Simulation summary

formula; symmetry; case; theory; result
GaIn₃P₄; P4̄3m; -; r2SCAN+rVV10; average volume per atom 27 Å3/atom
As₂AuSm; Pnma; -; Meep, on r2SCAN; "contrast of the reticle's dense line/space pattern 94.6 %; mask's best-focus shift between two pitches 7.6 nm"
In₃S₂Se₂; C2/m; (401̄) face; r2SCAN meta-GGA; E_vac − E_F 4.3 eV
Ba₂IrO₅; Pnma; -; r2SCAN meta-GGA; bulk modulus K 90 GPa